According to r2SCAN on HSE06 geometries, W on Al's site in wurtzite AlN (P63mc) (charge 0, spin 3/2, about Cs symmetry, nucleus: N with 3 Al at 1.87 to 1.89 Å and 1 W at 2.00 Å, 2.0 Å from the atom with the most spin, mean of 2 alike) (remark: the ground state is unsure; in a test radical the isotropic part was over 25% off the all-electron value) has a ¹⁴N isotropic hyperfine coupling constant of 2.01 MHz and a dipolar hyperfine coupling T of ¹⁴N (A∥ = A$_{iso}$ + 2T) of 1.25 MHz.

At the DD-PBE0 on HSE06 geometries level, a complex of a Cd substitutional on Ga and a Fe substitutional on Ga (Cd$_\text{Ga}$–Fe$_\text{Ga}$) in GaN (charge -1, spin 5/2, about Cs symmetry, nucleus: N with 1 Fe at 1.90 Å, 2 Ga at 1.90 Å and 1 Cd at 2.19 Å, 1.9 Å from the atom with the most spin) shows a ¹⁴N isotropic hyperfine coupling constant of 5.98 MHz, a dipolar hyperfine coupling T of ¹⁴N (A∥ = A$_{iso}$ + 2T) of 0.81 MHz, a ¹⁴N nuclear quadrupole coupling constant of 0.65 MHz and a net spin within the atom's Voronoi cell of 0.232 electrons.